Computed values

* silicon nitride wet-etch step in which aqueous HF with H₃PO₄ breaks the Si-N bond of the model cluster SiF₃-NHSiH₃, 3 further explicit waters, etchant at 1 mol/L, its parts already together, associative path: r2SCAN-D4/SMD//B3LYP-D4 (remark: this method missed its lab check; rough, as its top isn't a saddle; ωB97M-V's Si-N barriers are far below those from measured etch rates) Δ‡G at 25 °C (greatest increase from the reactants or any preceding local minimum, counting those off the path) 51.1 kJ/mol, base-10 logarithm of the per-bond Eyring rate in s⁻¹ at 25 °C and a pre-associated etchant concentration of 1 mol L⁻¹ 3.8
* amorphous mixed oxide of indium, gallium and zinc in the atomic proportions 3:1:2, Zn atom (with a share of the trapped electrons; neighbours O at 1.98, 1.99 and 2.04 Å; nearest metal Ga at 2.42 Å; 2.37 Å from the defect) at interstitial H (charge -1; as a hydroxyl; nearest metals Zn at 2.4 Å, Zn at 2.4 Å, Zn at 2.5 Å, In at 2.8 Å and In at 2.9 Å): DFT-r2SCAN (remark: such values missed their lab check; a learned potential made the glass; metals trap two of the electrons, and in HSE06 such forms are almost never as stable as charge +1; the sign means little, as η is near 1) ⁶⁷Zn quadrupolar coupling constant C_Q -11.4 MHz, EFG asymmetry parameter η 0.97
* Be₁₇Zr₂ [R-3m], r2SCAN structure: PBEsol + Boltzmann transport with a constant mean free path (remark: the same calculation in r2SCAN missed its lab check) low-field Hall coefficient R0 for H ∥ a at T = 295 K 0.617 ×10⁻¹⁰ m³/C, initial slope dρ_H/dB of the ordinary Hall resistivity at 295 K for B ∥ c (negative if electron-like) 0.451 ×10⁻¹⁰ m³/C, orientationally averaged weak-field ordinary Hall coefficient at 295 K 0.561 ×10⁻¹⁰ m³/C
* Al(C₂H₅)Cl(ads) on RuAl(100) with Al termination: rev-vdW-DF2 shortest Al–Ru bond length between adsorbate and surface 2.43 angstrom, shortest Al(adsorbate)–Al(surface) bond length 2.81 angstrom, shortest Cl–Al bond length between adsorbate and surface 2.46 angstrom, Al–C bond distance in the adsorbate 1.98 angstrom, max. C-H bond length (adsorbate) 1.11 angstrom, d_C–C of the adsorbed species 1.54 angstrom
* amorphous HfO₂ with an unpassivated surface, etch step (*F)3(*O)2(*OH)HfF → the surface without it + HfF4(g) (HfF4 leaving; once the site has reacted with 4 HF), 1.19 nm² cell: RPBE//r2SCAN+rVV10 (remark: not checked against measurements; one patch of a glass that a learned potential made) reaction energy to the separated products 1.19 eV
* (010) slab in vacuum with 3 cation layers cleaved from bulk θ-Al₂O₃ (space group C2/m), indexed on a 11.8 × 2.9 × 5.6 Å cell, bare: one-shot HSE06 on r2SCAN+rVV10 orbitals and geometries (remark: not checked against measurements) energy of the crystal that it was cut from relative to the bulk α (corundum, R-3c) phase 45.1 meV per cation
* a bilayer of α-In2Se3-type In2S3 (fourfold side up) on α-In2Se3-type In2S3 (fourfold side down) in AbBcA BaCcB stacking, sites lettered from the bottom, anions in capitals: r2SCAN+rVV10 (remark: not checked against measurements; a layer's own planes slip at some shifts, so it may keep its form only by symmetry) interlayer distance between facing atomic planes 2.986 angstrom, electrostatic potential jump from the vacuum below to the vacuum above -3.7 mV, interlayer shear mode frequency in the rigid-layer approximation 15.3 cm-1, layer-breathing mode (LBM) frequency for rigid layers 25.8 cm-1, interlayer electrostatic potential difference (top minus bottom, averaged over each layer's atoms) -3.8 mV, interlayer electron transfer (bottom to top) -0.29 ×10¹² cm⁻²
* near-interface regular Zn–O bond, a-HfO₂ on a-InGaZnO₄, 0.4 Å into the amorphous HfO2 from interface 1, total charge 0, reaction: Zn-O + H2O → Zn-OH + H-O: DFT-HSE06 (remark: one path at one site in one model; not checked against measurements) forward energy barrier 1.42 eV, backward barrier 1.65 eV, reaction energy -0.23 eV